Formula & Symmetry & System & Functional & Remark & Result \\
\hline
AlGa$_{2}$In$_{2}$N$_{5}$ & #160 & - & r²SCAN+rVV10 & doubtful: it includes the strain energy of another functional's geometry & formation energy -0.57 eV per atom \\
Cl$_{2}$F$_{6}$IRb$_{3}$ & #12 & - & PBEsol+D3(BJ) & doubtful: it includes the strain energy of another functional's geometry & formation energy -1.88 eV per atom \\
Ni$_{3}$Ta$_{4}$ & #191 & - & SevenNet-l3i5 (machine-learned potential) & - & shear modulus (Hill average) 64.40 GPa; Young's modulus (Hill average) 176.5 GPa; elastic constant C11 325.5 GPa; elastic constant C12 167.5 GPa; elastic constant C13 170.4 GPa; elastic constant C33 384.5 GPa \\
HgSiSr & #194 & uniaxial [0001] strain of +0.8% & PET-MAD-S 1.6 (machine-learned potential) & - & volume 26.2 Å³ per atom \\
As$_{7}$Mg$_{4}$Sb & #1 & - & WC & - & mean electron effective mass 0.45 electron masses \\
In2Ga4NP4As & P1 & +1% biaxial strain in the (100) plane, other dimensions held & PBEsol & doubtful: the gap is so narrow that the bands may be crossed or inverted & calculated band gap 0.13 eV \\
Si$_{7}$Sn & #146 & - & SCAN & - & volume 19.6 Å³ per atom \\
INa$_{2}$O$_{6}$Sc & #148 & - & SOGGA & - & mean electron effective mass 0.72 electron masses \\